First-principles data

hexagonal diamond Si, +2.25% shear deformation between [0001] and [1-100]
functional: HISS
remark: doubtful
CBM effective mass: 0.26 mₑ
observed: unstrained Si (phase not stated): electron mass = 0.19 m_e (lowest value of the anisotropic mass)